Computed values

According to LC-ωPBE, the •Ga≡N3 defect near the interface of SiO<sub>2</sub> on polar-face GaN (0.7 Å into the GaN from interface 1, the Ga face, (0001), of GaN against SiO2, total charge 0, reaction: among the atoms of Ga• + H2S, a step that breaks Ga-O, Ga-O and S-H and forms Ga-H and Ga-S) (remark: one path at one site in one model; not checked against measurements) has an initial-state energy relative to the isolated neutral dangling bond and gas-phase H<sub>2</sub>S of 0.88 eV and an energy change from the isolated neutral dangling bond and gaseous H<sub>2</sub>S to the final state of -0.47 eV.